## TaVCSi in P-3m1
DFT-HSE06 results
remark: doubtful: it includes the strain energy of another functional's geometry
formation energy: -0.6 eV per atom

## YIn2AlN4 in Pm
DFT-r2SCAN results
formation energy: -0.8 eV per atom

## Sr₃AlO in #221
SevenNet-l3i5 (machine-learned potential) results
formation energy: -1.2 eV per atom

## Rb₂MnSnS₄ in #121
DFT-HSE06 results
formation energy: -1.0 eV per atom

## Ca₄Ni in #221
LAK results
formation energy: 0.0 eV per atom

## Sr2MgSe3 in P-3m1
DFT-PBEsol results
formation energy: -1.8 eV per atom

## Rb₂TlKH₄ in #65
DFT (LDA) results
formation energy: -0.1 eV per atom

## Au₄Al in #87
optPBE-vdW results
formation energy: -0.2 eV per atom

## Pd₂AgAs in #225
r2SCAN+rVV10 results
formation energy: -0.1 eV per atom

## GaB₃N₃P in #160
DFT (LDA) results
formation energy: -0.7 eV per atom

## HfSc₂B₆ in #191
OFR2 results
formation energy: -0.9 eV per atom

## HfOsIrAl in #216
DFT-r2SCAN results
formation energy: -1.0 eV per atom

## Ru₂Pt in #139
r2SCAN+rVV10 results
formation energy: 0.0 eV per atom

## MgCd₂STe₂ in #156
DFT-r2SCAN results
formation energy: -0.8 eV per atom

## VAu₃ in #139
r2SCAN+rVV10 results
remark: not the ground state
formation energy: -0.1 eV per atom

## Zn₂GeTe₄ in #121
MACE-MPA-0+D3(BJ) (machine-learned potential) results
formation energy: -0.2 eV per atom